First-principles data

1. InP, Na dopant on an In site, defect charge of -2: PBEsol (remark: its small supercell probably lowers the symmetry) Na–P distance to the 4 nearest P neighbors 2.62 angstrom, stretching force constant between sodium and each of its 4 nearest phosphorus atoms 3.4 eV/Å²